According to HISS+SOC, ZnCu4Hf (space group F-43m, no. 216) has a computed energy band gap of 0.00 eV. At the DFT (r2SCAN) level, spinel Ni2GeO4 (pressure: 4 GPa) shows a maximum atom-resolved spin moment of 1.673 μ_B. As measured, Ni2GeO4 (spinel, Fd-3m) at ambient pressure has an ordered moment of 2.2 μB (for Ni, neutron diffraction). According to TASK, HgPAs (space group R3m, no. 160) has an effective mass of electrons of 0.23 mₑ. At the r2SCANh level, CdO (space group R3m) shows a computed smallest direct gap of 0.824 eV. Measurements on CdO (cubic, Fm-3m) find a smallest direct gap of 2.27 eV. At the DFT (r2SCAN) level, AlGaInSc (space group Pmmm, no. 47) shows an average DOS within approximately ±0.2 eV of the Fermi level of 0.402 states/eV per atom. According to HSE12s, CuNb2S5O (space group P1) (+3% uniaxial strain along [010]) has a computed energy band gap of 0.00 eV. According to DFT (r2SCAN), ZnLaCaSbO6 (space group Cm, no. 8) has a formation energy of -2.54 eV atom⁻¹. According to DFT (r2SCAN), MnSiO3 (space group R-3) (+1.6% biaxial strain in the (0001) plane, other dimensions held) has a computed smallest direct gap of 3.686 eV. According to rVV10, InGeTe3 (space group P-31m, no. 162) (remark: without LO-TO splitting) has a top zone-centre optical mode of 212 cm⁻¹. According to hybrid DFT (HSE06), HgNa2SiS3Se (space group Cm, no. 8) has a computed smallest direct gap of 2.627 eV. According to DFT (r2SCAN), CsSiS3 (space group P-1) (+0.75% uniaxial strain along [100]) has a cell parameter a of 6.260 Å, a b-axis lattice constant of 7.021 Å, a unit-cell edge length c of 7.771 Å, a density of 3.002 g/cm^3, a mean nearest-neighbour distance of 2.422 Å and a shortest S–neighbor distance in the first coordination shell of 2.144 Å. According to PBEsol+SOC, In3As2S (space group P-3m1, no. 164) has a computed energy band gap of 0.00 eV.